We ran r2SCAN ΔSCF on r2SCAN+rVV10 geometries on an O atom (bonded to C, and to Ta of the surface) of intact adsorbed HCOOH on TaN(100) (cubic, clean, distorted) (coverage = 0.65/nm2) (remark: not checked against measurements; the thin slab distorts; the surface is metastable, as it has a lower form; the slab is probably too thin, so it may be 0.4 eV off; at best metastable, as a reacted form is lower) and found that its BE(O 1s) + Φ(adsorbate-free surface) − BE(O 1s, O bonded to C in HCOOH gas) is -3.84 eV, its O 1s initial-state shift vs. C-bound O in HCOOH(g), adsorbate-free surface work function added is -0.54 eV and its final-state contribution to the O 1s core-level shift relative to O bonded to C in gas-phase HCOOH, with the work function of the adsorbate-free surface added is -3.30 eV.
We ran ωB97M-V//r2SCAN+rVV10 on the ligand transfer F* + Al(C2H5)3 → C2H5* + AlF(C2H5)2, which hands C2H5 to a top Hf atom (originally bonded to 5 F and 1 O) on amorphous HfO2 with 6.7 F per nm² (1.19 nm² cell) (remark: r2SCAN+rVV10 missed its lab check on barriers; a higher saddle may lie on the way; a lower path may exist; one patch of a glass that a learned potential made; the barrier may be largely the molecule's release from another site; the surface is metastable, as it has a lower form) and found that its ΔE‡ relative to the adsorbed state is 0.82 eV, its TS energy relative to separated reactants is -0.74 eV, its reverse barrier height referenced to the adsorbed products is 1.10 eV and its overall barrier height with desorption, max(E_j − E_i) for state j after state i is 1.96 eV.
We ran r2SCAN + a Boltzmann size-effect model on Ti3AlC2 in P63/mmc ((10-11) top surface, current along [-12-10], single crystal with fully diffuse surfaces) (remark: not checked against measurements; its bulk resistivity comes from a calculation that missed its lab check) and found that its ρ(295 K) of a square wire, w = h = 5 nm is 36.3 micro-ohm cm, its ρ(295 K) of a square wire, w = h = 10 nm is 24.1 micro-ohm cm and its ρ(295 K) of a square wire, w = h = 20 nm is 17.8 micro-ohm cm.
When dissociative electron attachment to gas-phase SnF₂Br yielding SnF₂⁻ + Br is calculated with PBE0-D3(BJ)//ωB97X-D3(BJ) (remark: not checked against measurements), the thermochemical threshold at 0 K is 0.07 eV.
We ran ωB97X-D3(BJ) on gaseous IrO2Cl⁺ (doublet, cation of: chlorodioxoiridium) and found that its Ir Hirshfeld charge is 0.84 e, its Hirshfeld partial charge on each oxygen atom is -0.04 e, its Cl Hirshfeld charge is 0.23 e, its Hirshfeld atomic spin population of iridium is 0.41, its Hirshfeld spin population per O atom is 0.14 and its Hirshfeld atomic spin population of chlorine is 0.32.
We ran B2GP-PLYP-D3(BJ)//ωB97X-D3(BJ) on the gas-phase dissociative ionization e⁻ + Si(NMe2)2(OMe) → Si(NMe2)(OMe)⁺ + NMe2 + 2 e⁻ (remark: not checked against measurements) and found that its thermochemical threshold at 0 K is 9.82 eV.
We ran rev-vdW-DF2//r2SCAN+rVV10 on the reaction O(surface) + 2 HBr(g) → 2 Br(surface) + H2O(g) on initially clean amorphous InGaZnO₄ with 1.7 O atoms per nm² each replaced by 2 Br (in-plane supercell area: 1.16 nm2) (remark: not checked against measurements; one patch of a glass that a learned potential made) and found that its mean reaction energy between zero coverage and this coverage is -2.86 eV and its avg. reaction energy, initial coverage 0.9 nm⁻², final coverage as stated is -2.66 eV.
We ran a collision-limit estimate on ωB97M-V//PBE0-D3(BJ) on the gas-phase reaction WO2(NEtMe)2 → WO2(NEtMe) + NEtMe (remark: not checked against measurements) and found that its upper limit of log10 k∞ (k∞ in s⁻¹) at 200 °C is -19.1, its upper limit of log10 k∞ (k∞ in s⁻¹) at 300 °C is -12.2 and its upper limit of log10 k∞ (k∞ in s⁻¹) at 400 °C is -7.4.
When *CH₃CHC(O)CHCHCHCH + *O → *CH₂CHC(O)CHCHCHCH + *OH on Ni(111) is calculated with harmonic transition-state theory on rev-vdW-DF2 (remark: this method missed its lab check on barriers; close to its periodic image, so may depend on the cell's size), the common logarithm of the rate constant of the forward reaction in s⁻¹ per site, at 200 °C and unit coverages is 1.9, the common logarithm of the rate constant of the forward reaction in s⁻¹ per site, at 300 °C and unit coverages is 3.8, the common logarithm of the rate constant of the forward reaction in s⁻¹ per site, at 400 °C and unit coverages is 5.2 and the log10 k_b (s⁻¹ per site, unit coverages) at 300 °C is 3.3.
When gaseous TiF (name: titanium monofluoride) is calculated with ωB97M-V//ωB97X-D3(BJ), the first vertical ionization energy is 6.87 eV.
When AlCl3 adsorbed on a full inhibitor layer of aniline (bound by aniline → C6H6N* + ½ H2; 1.9 per nm²) on bare Ru(0001) (1.57 nm² cell) is calculated with transition-state theory on optB88-vdW//r2SCAN+rVV10 (remark: not checked against measurements; with estimated vibrations), the Arrhenius desorption activation energy of the intact molecule at 250 °C is 2.40 eV, the lg(k_des/s⁻¹), molecular desorption, T = 150 °C is -11.6, the lg(k_des/s⁻¹), molecular desorption, T = 250 °C is -6.1 and the lg(k_des/s⁻¹), molecular desorption, T = 350 °C is -2.4.
When the reaction Mo((CH3)3CN)2Cl2* + SiH3* → Mo((CH3)3CN)2Cl* + SiH3Cl* on Mo(110) is calculated with harmonic transition-state theory on rev-vdW-DF2 (remark: this method missed its lab check on barriers; only an estimate, as no saddle converged), the common logarithm of the rate constant of the forward reaction in s⁻¹ per site, at 200 °C and unit coverages is 3.9, the common logarithm of the rate constant of the forward reaction in s⁻¹ per site, at 300 °C and unit coverages is 5.3, the common logarithm of the rate constant of the forward reaction in s⁻¹ per site, at 400 °C and unit coverages is 6.3 and the log10 k_b (s⁻¹ per site, unit coverages) at 300 °C is 12.2.
When surface-bound MoOI₂ on silicon-terminated tetragonal MoSi₂(112) is calculated with RPBE//rev-vdW-DF2 (remark: the same calculation in rev-vdW-DF2 missed its lab check; some starts fell apart, so it may be short-lived), the adsorption energy E_ads (negative = bound) is -2.96 eV and the formation energy referenced to solid Mo and gas-phase HI, H₂O and H₂ is -2.53 eV.
When gaseous WO2Br2 (name: dibromodioxotungsten) is calculated with binary-encounter-Bethe (BEB) theory on Hartree-Fock orbitals with an ωB97M-V threshold (remark: not checked against measurements; Hartree-Fock's electronic state may differ from DFT's), the Maxwellian electron-impact ionization rate coefficient at T_e = 2 eV is 1.5e-16 m³/s, the Maxwellian electron-impact ionization rate coefficient at T_e = 3 eV is 1.7e-15 m³/s, the Maxwellian electron-impact ionization rate coefficient at T_e = 5 eV is 1.4e-14 m³/s and the Maxwellian electron-impact ionization rate coefficient at T_e = 10 eV is 8e-14 m³/s.
We ran r2SCAN on HSE06 geometries on the Oᵢ-Oᵢ complex in alpha-Al₂O₃ (charge -1, spin 1/2, about C1 symmetry, nucleus: O with 4 Al at 1.83 to 1.99 Å, 2.29 Å from the atom with the most spin) (remark: this charge is never the stable one) and found that its ¹⁷O quadrupolar coupling constant C_Q is 2.41 MHz and its spin density integrated over the atom's Voronoi cell is 0.018 electrons.
When an O atom (bonded to 2 Si at 1.63 to 1.65 Å with an angle of 147°; 1.6 Å from the defect's centre; 0.1 Å into the Si from the Si/SiO2 interface at the channel's upper face) at a Si dangling bond (backed by two Si and one O) (charge 0; spin moment 1 μB; 0.6 Å into the Si from the Si/SiO2 interface at the channel's upper face) in a stack of Al-doped HfO₂/SiO₂/Si(001) is calculated with r2SCAN ΔSCF on HSE06 geometries (remark: atoms' shifts narrowly missed their lab check; one small model of the interface; the mean of any spin-split line; includes this model's interface dipole), the O 1s core-level shift (CLS) referenced to the mean binding energy within the a-SiO₂ on the channel's upper side in the absence of the defect is -1.17 eV.